Compound & Space group & System & Theory & Remark & Result \\
\hline
bare TiN(100) surface & - & reaction Ru(dmbd)(CO)3 → Ru(CO)3* + dmbd* (Ru(dmbd)(CO)3 = tricarbonyl(2,3-dimethylbutadiene)ruthenium) at a full inhibitor layer of acetylacetone (enol) (bound by Hacac → C5H7O2* + ½ H2; 3.4 per nm²), cell footprint 1.78 nm² & optB88-vdW//r2SCAN+rVV10 & not checked against measurements; from a constrained structure, not a true saddle; its electronic state is in doubt & activation barrier (from the adsorbed state) 6.46 eV \\
Mo(110), with half a layer of O in threefold hollows (2×1) & - & surface Mo atom (bonded to O and 10 Mo, and to S of the adsorbate; 1.1 Å below the adsorbate-free surface's top heavy atom) beside reacted H2S (split into SH (on Mo) and H (on Mo)), coverage 0.89 per nm² & PBEsol ΔSCF on r2SCAN+rVV10 geometries & other products may be lower & core-level Mo 3d5/2 binding energy (from the Fermi level, calibrated to one measured line) 228.08 eV; core-level Mo 3d5/2 binding-energy shift (relative to the substrate's own line) 0.18 eV \\
gas-phase dissociative ionization e⁻ + MgCp(NHMe) → MgCp⁺ + NHMe + 2 e⁻ & - & - & B2GP-PLYP-D3(BJ)//ωB97X-D3(BJ) & not checked against measurements & thermochemical threshold energy at 0 K 9.71 eV \\
SiCl adlayer on the Si-terminated HfSi(210) surface (b < c < a) & - & 1.07 nm² of surface per periodic cell & r2SCAN+rVV10//rev-vdW-DF2 & not checked against measurements; at best metastable in rev-vdW-DF2; lies above a mixture of thinner and denser layers in rev-vdW-DF2 & mean formation energy per adsorbate (7.5 per nm², against SiH4(g), HCl(g) and H2(g)) -1.18 eV \\
LaAuBi₂ & No. 129 & r2SCAN-optimized geometry & hybrid DFT (HSE06) & without dispersion, so weakly bound layers or chains may lie too far apart & mean Fermi velocity 9.93 ×10⁵ m/s \\
cubic gallium phosphide & - & O-on-P substitution, total magnetic moment 1 μB for q = 0 and 0 μB for q = -1 & hybrid DFT (HSE06) & one vibration describes it poorly; from an extrapolated curve; such barriers missed their lab check, and real ones can be far lower & classical capture barrier from the configuration-coordinate curves (hole capture at charge -1) 0.14 eV \\
tantalum phosphide (TaP) & No. 109 & unsupported nanowire of diameter 1.2 nm with its axis along [100], made, 24 atoms per unit cell, composition Ta₁₂P₁₂ & PBEsol on rescaled r2SCAN geometries & this method missed its lab check on elements' work functions & work function 4.39 eV \\
methyl-terminated amorphous SiO₂ with residual OH (2.8 Si-CH₃ and 1.4 OH per nm²), a model of SiOCH & - & reaction O-H* + Ru(EtCp)(dmpd) → O-Ru(EtCp)* + Hdmpd (Ru(EtCp)(dmpd) = (2,4-dimethylpentadienyl)(ethylcyclopentadienyl)ruthenium) at a full inhibitor layer of butylphosphonic acid (bound by BuPO3H2 + OH* → PC4H10O3* + H2O; 0.7 per nm²), cell footprint 1.45 nm² & r2SCAN+rVV10 & not checked against measurements; one patch of a glass that a learned potential made; the slab may have a lower form & reaction energy (from the separated reactants to the adsorbed products) 0.41 eV; reaction energy (from the separated reactants to the separated products) 1.71 eV \\
gaseous Al(NCO) & - & name: (isocyanato)aluminium & ωB97M-V without VV10//ωB97X-D3(BJ) & not checked against measurements & mean static electronic polarizability 8.97 Å³ \\
clean AlAs(110) & - & reaction AsH3(g) → AsH2* + H* (dissociative adsorption; AsH2 goes to the Al atom and H to the As atom) at two bonded surface atoms (bare Al and bare As), 1.36 nm² cell & transition-state theory on HSE06-D3(BJ)//r2SCAN+rVV10 & r2SCAN+rVV10 missed its lab check on barriers; a higher saddle may lie on the way & log10 of the rate of crossing the barrier in s⁻¹ (from the gas at 1 Torr, per free site, 400 °C) 1.1; log10 of the rate of crossing the barrier in s⁻¹ (from the gas at 1 Torr, per free site, 550 °C) 1.5; log10 of the rate of crossing the barrier in s⁻¹ (from the gas at 1 Torr, per free site, 700 °C) 1.7; log10 of the rate constant of crossing the barrier in s⁻¹ (from the adsorbed state, 400 °C) 4.4; log10 of the rate constant of crossing the barrier in s⁻¹ (from the adsorbed state, 550 °C) 5.9; log10 of the rate constant of crossing the barrier in s⁻¹ (from the adsorbed state, 700 °C) 7.0 \\
gaseous TeH(SH) & - & name: hydrido(sulfanyl)tellurium & ωB97X-D3(BJ) & - & harmonic wavenumber (mode 1 of 6 in ascending order) 376 cm-1; harmonic wavenumber (mode 2 of 6 in ascending order) 393 cm-1; harmonic wavenumber (mode 3 of 6 in ascending order) 686 cm-1; harmonic wavenumber (mode 4 of 6 in ascending order) 818 cm-1; harmonic wavenumber (mode 5 of 6 in ascending order) 2175 cm-1; harmonic wavenumber (mode 6 of 6 in ascending order) 2748 cm-1 \\
low-density amorphous structure of InGaZnO₄ at 4.75 grams per cubic centimetre & - & O atom (bonded to 2 In and 1 Ga; 3.37 Å from the defect) at an O vacancy (charge +2; the missing O was bonded to 3 In; nearest metals In at 2.3 Å, In at 2.5 Å, In at 2.7 Å, Ga at 3.2 Å and Ga at 3.6 Å) & DFT (r2SCAN) & such values missed their lab check; a learned potential made the glass & quadrupole coupling C_Q of ¹⁷O 4.45 MHz; field-gradient asymmetry η 0.67 \\
amorphous In-Zn oxide (In:Zn = 1:1) & - & O atom (bonded to 2 In and 2 Zn; 3.22 Å from the defect) at an O vacancy (charge 0; the missing O was bonded to 1 In and 3 Zn; nearest metals Zn at 1.5 Å, Zn at 1.7 Å, Zn at 1.7 Å, Zn at 2.7 Å and In at 3.0 Å) & HSE06 on r2SCAN geometries & such values missed their lab check; a learned potential made the glass; it may ionize in a larger cell; includes a lasting rearrangement of the glass & quadrupole coupling C_Q of ¹⁷O 2.48 MHz \\
gas-phase electron-impact dissociative ionization WHCl₄ + e⁻ → H⁺ + WCl₄ + 2e⁻ & - & - & CCSD(T)//ωB97X-D3(BJ) & not checked against measurements & thermochemical threshold energy at 0 K 15.51 eV \\
Gd-doped tetragonal (P42/nmc) ZrO₂ with Gd on 6.25% of cation sites and compensating vacancies on 1.56% of O sites & - & on a (111) polar-phase template at -1% epitaxial strain, in its own energetically favored orientation, one Zr₃₀Gd₂O₆₃ quasirandom configuration & HSE06 on r2SCAN+rVV10 geometries & not checked against measurements; 4f levels left out & calculated band gap (counting any defect levels) 5.7 eV \\
fluorinated bixbyite In₂O₃(111) at a coverage of 10.1 F atoms nm⁻² & - & surface In atom (bonded to 3 O and 3 F; 1.9 Å below the surface's top heavy atom; one of 3 alike) & r2SCAN ΔSCF on r2SCAN+rVV10 geometries & its lab check passed, but had no case like this; one of several forms of this termination & core-level In 3d5/2 binding-energy shift (relative to the substrate's own line) 0.79 eV; initial-state part of the In 3d5/2 shift (relative to the substrate's own line) 0.46 eV; final-state (screening) part of the In 3d5/2 shift (relative to the substrate's own line) 0.33 eV \\
one Bi atom on suspended single-layer 1H-TaS₂ containing one Ta vacancy & - & at the relaxed adatom position & rev-vdW-DF2 & the same calculation in r2SCAN+rVV10 missed its lab check & distance from the sheet's mid-plane 2.68 Å \\
AlHCl(ads) → AlH(ads) + Cl(ads) on Al-terminated θ-phase CuAl₂(001) & - & - & optB88-vdW//rev-vdW-DF2 & the same calculation in rev-vdW-DF2 missed its lab check & activation barrier from the adsorbed reactant 0.47 eV \\
rhombohedral yttrium oxyfluoride & No. 166 & Gd-on-Y substitution & DD-RSH-CAM & the carriers may be the host's own; a charge may not be stable; the host's gap may be too wide; 4f levels left out & transition level above valence band (0/-1) 7.53 eV; transition level below conduction band (0/-1) 0.99 eV \\
cleavage of the CHCl–CH₂ bond in gas-phase C₂H₃Cl & - & parent molecule: chloroethylene & CCSD(T)//ωB97X-D3(BJ) & not checked against measurements; a ground state's spin is unsure; spin-contaminated & bond dissociation energy at 0 K 7.03 eV \\
gaseous LaF & - & name: lanthanum monofluoride & ωB97M-V//ωB97X-D3(BJ) & not checked against measurements; spin-contaminated & vertical electron affinity 0.64 eV; adiabatic electron affinity 0.64 eV; anion vertical detachment energy 0.74 eV \\
an O vacancy with added S near the interface of amorphous Al2O3 on amorphous InGaZnO4 & - & 6.4 Å into the amorphous InGaZnO4 from interface 1 & HISS & one site in one model; the defect moves or rebonds away from this site; a lower structure may be missing; its depth differs with its charge; not checked against measurements & passivation reaction energy (negative if exothermic) exchanging atoms with orthorhombic S8 (Fermi level at mid-gap of amorphous InGaZnO4) 1.06 eV; passivation reaction energy (negative if exothermic) from H2S, releasing H2 (Fermi level at mid-gap of amorphous InGaZnO4) 1.56 eV \\
fluorite CoSi2(110) with 8.3 O atoms per nm², deposited at random and annealed & - & mean of 2 realizations, slab cross-section 120 Å² & DFT (r2SCAN) & not checked against measurements; the bare face reconstructs in this cell & fraction of reflected electrons that keep their in-plane wavevector 0.38; fraction of electrons reflected into another band 0.49 \\
amorphous indium gallium zinc oxide with an atomic ratio of In:Ga:Zn = 5:1:6 & - & O atom (bonded to 2 In and 2 Zn; 3.60 Å from the defect) at interstitial H (charge +1; as a hydroxyl; nearest metals Zn at 2.2 Å, Zn at 2.5 Å, In at 2.6 Å, In at 2.7 Å and Ga at 2.9 Å) & DFT (r2SCAN) & such values missed their lab check; a learned potential made the glass & quadrupole coupling C_Q of ¹⁷O 1.27 MHz; field-gradient asymmetry η 0.59 \\